| crystal | symmetry | system | method | remark | result |
|---|---|---|---|---|---|
| Ni/Si-terminated NiSi(111) with one Ni atom 4.0 Å below the surface replaced by Cu | - | lattice constants ordered b < a < c | BEEF-vdW on rescaled rev-vdW-DF2 geometries | the same calculation in rev-vdW-DF2 missed its lab check on pure metals | substitution energy ΔE_sub (Cu source: solid Cu, Ni sink: bulk ferromagnetic Ni) 1.26 eV |
| N_O defect in a-In-Ga-Zn-O with a cation ratio of In:Ga:Zn = 4:2:3 | - | threefold O site in the pristine host, with Ga at 1.80 Å, Zn at 1.89 Å and In at 2.14 Å | HISS | a learned potential made the glass; not checked against measurements, and a related check on crystals missed; a single hole may be bound too weakly; one site in one model | (+1/0) donor level below the conduction band 1.45 eV; (0/-1) acceptor level below the conduction band 1.27 eV; (+1/0) donor level above the valence band 1.74 eV; (0/-1) acceptor level above the valence band 1.92 eV |
| reaction Ti(CH3CH(CH3)O)4(g) + 2 SiH2Cl2(g) → TiSi2(s) + 4 CH3C(CH3)O(g) + 2 H2(g) + 4 HCl(g) | - | - | r2SCAN+rVV10//rev-vdW-DF2 | this method missed its lab check, putting depositions too far uphill | E_elec(products) − E_elec(reactants) 9.14 eV; free energy of reaction, ΔGr, at 200 °C and a partial pressure of 1 bar for each gas 3.53 eV; free energy of reaction, ΔGr, at 300 °C and a partial pressure of 1 bar for each gas 2.52 eV; free energy of reaction, ΔGr, at 400 °C and a partial pressure of 1 bar for each gas 1.51 eV |
| HF(ads) → F(ads) + H(ads) on Mo(110) at 11.6 nm⁻² C precoverage | - | periodic surface cell of 1.12 square nanometres | harmonic transition-state theory on RPBE//rev-vdW-DF2 | the surface itself rearranges; the layer rearranges into a lower form than its reference; an adsorbed state may be short-lived; the layer has a lower arrangement that the search missed; counts from the reactant's rearranged layer; the search may have missed a lower arrangement of the layer; may include a further rebuilding of the surface | log10 kf(200 °C) in s⁻¹ 7.9; log10 kf(300 °C) in s⁻¹ 8.7; log10 kf(400 °C) in s⁻¹ 9.3 |
| isolated neutral K–Tc atom pair | - | state: lowest found, energy reference: free atoms | scalar-relativistic r2SCAN | not checked against measurements; r2SCAN's free Tc atom has a configuration that isn't the lowest in CCSD(T) | potential energy of interaction with the atoms 1.5 Å apart 14.50 eV; potential energy of interaction with the atoms 1.6 Å apart 9.309 eV; potential energy of interaction with the atoms 1.8 Å apart 3.985 eV; potential energy of interaction with the atoms 2 Å apart 1.948 eV; potential energy of interaction with the atoms 2.2 Å apart 0.772 eV; potential energy of interaction with the atoms 2.4 Å apart 0.079 eV |
| LiIn | Fd-3m | r2SCAN structure | PBEsol | the lattice has imaginary phonons at 295 K in one or more functionals | specific Sharvin conductance, (001) plane 0.234 ×10¹⁵ S/m²; specific Sharvin conductance, (110) plane 0.230 ×10¹⁵ S/m²; specific Sharvin conductance, (111) plane 0.225 ×10¹⁵ S/m² |
| amorphous SiO2 with 4.1×10¹⁴ OH/cm² | - | reaction O-[C3H9Si]* + ZnEt2 → O-ZnEt* + [C3H9Si]Et (ZnEt2 = diethylzinc) at a full inhibitor layer of (dimethylamino)trimethylsilane (bound by SiMe3(NMe2) + H* → SiC3H9* + C2H7N; 2.8 per nm²), less one molecule per cell,, 1.45 nm² periodic slab, gas held at 10 Pa | transition-state theory on HSE06-D3(BJ)//r2SCAN+rVV10 | not checked against measurements; one patch of a glass that a learned potential made; the slab has a lower form; with estimated vibrations | log10 of the net rate per site in s⁻¹ at 150 °C, ignoring competing reactions -19.9; log10 of the net rate per site in s⁻¹ at 250 °C, ignoring competing reactions -16.3; log10 of the net rate per site in s⁻¹ at 350 °C, ignoring competing reactions -13.8 |
| the aqueous cleavage of the Si-O bond of Si(OSiH3)3-OH (a cluster model of SiO2) by HCl | - | 3 further explicit waters, etchant at 1 mol/L, its parts already together, an alternative to the lowest path found, associative path | ωB97M-V/C-PCM//B3LYP-D4 | this method missed its lab check | maximum Gibbs energy rise from the reactants or any minimum to a later transition state at 25 °C 80.5 kJ mol⁻¹ |